compound	symmetry	case	functional	remark	result
zinc-blende titanium carbide	-	-	WC	-	directionally averaged hole effective mass (harmonic mean) 0.823 mₑ
GaAlO<sub>3</sub>	Cm	+1.5% equibiaxial strain in (100)	DFT (PBEsol)	doubtful	directionally averaged hole effective mass (harmonic mean) 3.342 mₑ
marcasite-type iron diphosphide	Pnnm	+4.5% equibiaxial strain in (001)	DFT (PBE)	doubtful: the gap is so narrow that the bands may be inverted	directionally averaged hole effective mass (harmonic mean) 4.077 mₑ
Ga<sub>2</sub>Al<sub>2</sub>BP<sub>5</sub>	R3m	-	DFT (r2SCAN)	-	directionally averaged hole effective mass (harmonic mean) 0.289 mₑ
HfSnO<sub>4</sub>	Pmma	-4.5% equibiaxial strain in (100)	DFT (PBEsol)	-	directionally averaged hole effective mass (harmonic mean) 3.427 mₑ; E<sub>strain</sub> 59.73 meV per atom; ⟨σ<sub>∥</sub>⟩ (tension positive) -10.98 GPa
ordered GaAs<sub>0.75</sub>P<sub>0.25</sub>	P-43m	-	DFT (r2SCAN)	-	directionally averaged hole effective mass (harmonic mean) 0.147 mₑ
AlBN<sub>2</sub>	P-6m2	-	PBE+D3(BJ)	doubtful	directionally averaged hole effective mass (harmonic mean) 1.909 mₑ
perovskite cesium cadmium fluoride	-	-	DFT (PBE)	doubtful	directionally averaged hole effective mass (harmonic mean) 1.134 mₑ